Computed values

Q: What does PBEsol give for the band of the bend of OH bonded to Si (mixed with the Si-O stretch of OH bonded to Si; motion of the slab's own bonds; the lower in wavenumber of 2 such; 3 modes per cell) at the reacting site after the step O-HfCl3* + glycol → O-HfCl2(OCH2CH2OH)* + HCl (earlier: HfCl4 binds at O-H and loses Cl as HCl) on hydroxylated (101) face of α-cristobalite SiO2 with 4.9 OH nm⁻² present as single silanols (simulation cell of 1.6 nm²) (remark: not checked against measurements; another conformer than in r2SCAN+rVV10; the product may have lower forms; rough, from few k-points)?
A: The integrated IR absorption intensity per cell, summed over both in-plane polarisations is 230 km/mol.